First-principles data

Calculations on one impact of a neutral 50 eV Ar atom on monoclinic HfO₂(-111) after fluorination to a coverage of 18.3 F/nm² (target at 0 K, bombarded at normal incidence, line of incidence 1.14 Å from F (1.0 Å above the surface) and 1.30 Å from Hf (0.5 Å deep), depth zero at the highest host atom, negative on the vacuum side) with r2SCAN molecular dynamics (remark: one trajectory, not a mean) yield a kinetic energy of the slab (at 0.6 fs) of 0.00 eV, a kinetic energy of the slab (at 4.6 fs) of 0.00 eV, a kinetic energy of the slab (at 8.7 fs) of 0.01 eV, a kinetic energy of the slab (at 12.9 fs) of 0.52 eV, a kinetic energy of the slab (at 17.4 fs) of 5.47 eV and a kinetic energy of the slab (at 22.4 fs) of 9.82 eV.

With r2SCAN molecular dynamics, we obtain for one impact of a neutral 6.8 eV Xe atom on bare Pt(111) (incident at 45° from the normal, on a line that passes 1.53 Å from Pt at the top and 1.54 Å from Pt at the top, slab at 0 K, depths below the host's highest atom, negative above it) (remark: one trajectory, not a mean) a kinetic energy of the slab (at 117.6 fs) of 0.47 eV, a kinetic energy of the slab (at 134.5 fs) of 1.34 eV, a kinetic energy of the slab (at 190.3 fs) of 1.12 eV, a kinetic energy of the slab (at 243.3 fs) of 0.87 eV, a kinetic energy of the slab (at 295.6 fs) of 0.98 eV and a kinetic energy of the slab (at 348.1 fs) of 1.35 eV.

With r2SCAN molecular dynamics, we obtain for one impact of a neutral 25 eV Ar atom on Si(100)-(2×1):Br with one Br per dimer Si atom (incident along the normal, aimed at a point 0.1 Å from the highest atom, which is Br, on a line that passes 0.10 Å from Br 2.1 Å above the top and 0.70 Å from Si at the top, slab at 0 K, depths below the host's highest atom, negative above it) (remark: one trajectory, not a mean) a kinetic energy of the slab (at 1.2 fs) of 0.00 eV, a kinetic energy of the slab (at 7.1 fs) of 0.00 eV, a kinetic energy of the slab (at 13 fs) of 0.00 eV, a kinetic energy of the slab (at 19.2 fs) of 0.16 eV, a kinetic energy of the slab (at 26.8 fs) of 5.68 eV and a kinetic energy of the slab (at 33.9 fs) of 15.94 eV.

Calculations on one impact of a neutral 25 eV He atom on bare W(100) (incident along the normal, on a line that passes 0.70 Å from W at the top and 1.57 Å from W 1.5 Å below the top, slab at 0 K, depths below the host's highest atom, negative above it) with r2SCAN molecular dynamics (remark: one trajectory, not a mean) yield a kinetic energy of the slab (at 10.8 fs) of 0.78 eV, a kinetic energy of the slab (at 12.8 fs) of 0.84 eV, a kinetic energy of the slab (at 18.9 fs) of 0.83 eV, a kinetic energy of the slab (at 25 fs) of 0.76 eV, a kinetic energy of the slab (at 31.4 fs) of 1.07 eV and a kinetic energy of the slab (at 37.2 fs) of 0.92 eV.

With r2SCAN molecular dynamics, we obtain for one impact of a neutral 56 eV Ar atom on (0001) plane of graphite (impact along the surface normal, target point offset 0.1 Å from the center of the largest top-layer opening, initial lateral distances 1.32 and 1.36 Å to top C atoms, substrate temperature 0 K, depths referenced to the highest host atom, positive inward) (remark: the total energy wasn't well conserved; one trajectory, not a mean) a kinetic energy of the slab (at 188.8 fs) of 22.22 eV and a kinetic energy of the slab (at 684.5 fs) of 15.16 eV.